Simulation summary

Compound	Symmetry	Theory	Result	measured
Sr6As7N	P1, #1	r²SCAN+rVV10	density 4.57 g cm⁻³; signed distance to the hull of all other phases (positive above) 86 meV per atom; cohesion energy 3.76 eV per atom	-
Y12PdBi6Se5	C2/m, #12	DFT-r2SCAN	density 7.04 g cm⁻³; signed distance to the hull of all other phases (positive above) 50 meV per atom; cohesion energy 4.77 eV per atom; N(EF) 0.39 per eV per atom	-
LiMg2Pd	Fm-3m, #225	DFT-r2SCAN	density 4.01 g cm⁻³; signed distance to the hull of all other phases (positive above) -26 meV per atom; cohesion energy 2.73 eV per atom; N(EF) 0.37 per eV per atom	-
Ti6O2N	P-31m, #162	DFT-r2SCAN	density 5.08 g cm⁻³; signed distance to the hull of all other phases (positive above) 23 meV per atom; cohesion energy 6.07 eV per atom; N(EF) 0.67 per eV per atom	-
Sr3(BO3)As	P63/mmc, #194	DFT-r2SCAN	density 4.19 g cm⁻³; signed distance to the hull of all other phases (positive above) -52 meV per atom; cohesion energy 5.47 eV per atom	-
Rh2SnTe	P21/m, #11	r²SCAN+rVV10	density 10.07 g cm⁻³; signed distance to the hull of all other phases (positive above) 32 meV per atom; cohesion energy 4.86 eV per atom; N(EF) 0.37 per eV per atom	-
Mg2Hf5N8	C2/m, #12	DFT-r2SCAN	density 9.66 g cm⁻³; cohesion energy 6.55 eV per atom; N(EF) 0.007 per eV per atom	-
inverse spinel NiFe2O4	P4122, #91	r²SCAN+U	density 5.34 g cm⁻³; signed distance to the hull of all other phases (positive above) -32 meV per atom	NiFe2O4 (Fd-3m): density = 5.38 g/cm³ (theoretical (fully dense) density)
LiCu5Mg3Zn4Al4Se16	P1, #1	DFT-r2SCAN	density 4.55 g cm⁻³; cohesion energy 3.51 eV per atom	-
In3Ga5O12	Ia-3d, #230	DFT-r2SCAN	density 6.62 g cm⁻³; signed distance to the hull of all other phases (positive above) 44 meV per atom; cohesion energy 4.73 eV per atom	-
La16Ni7VO24F16	P-1	r²SCAN+U	density 6.46 g cm⁻³	-
Zr4Pb3C2	P63/mmc, #194	DFT-r2SCAN	density 8.91 g cm⁻³; signed distance to the hull of all other phases (positive above) 70 meV per atom; cohesion energy 5.80 eV per atom; N(EF) 0.51 per eV per atom	-
Os2Ga5Si	Fmmm	DFT-r2SCAN	density 8.96 g cm⁻³; signed distance to the hull of all other phases (positive above) 285 meV per atom; cohesion energy 4.41 eV per atom; N(EF) 0.38 per eV per atom	-
Ti7C6	R-3, #148	DFT-r2SCAN	density 4.74 g cm⁻³; signed distance to the hull of all other phases (positive above) -5 meV per atom; cohesion energy 7.03 eV per atom; N(EF) 0.20 per eV per atom	-
Zr5Sb3N	P63/mcm, #193	DFT-r2SCAN	density 7.82 g cm⁻³; signed distance to the hull of all other phases (positive above) 30 meV per atom; cohesion energy 5.59 eV per atom; N(EF) 0.63 per eV per atom	-
CuInSe2	P3m1, #156	r²SCAN+rVV10	density 6.35 g cm⁻³; signed distance to the hull of all other phases (positive above) 92 meV per atom; cohesion energy 3.49 eV per atom; N(EF) 0.06 per eV per atom	CuInSe2 (I-42d): cohesive energy = 3.239 eV per atom (heat of atomization); CuInSe2 (chalcopyrite, I-42d): density = 5.77 g/cm³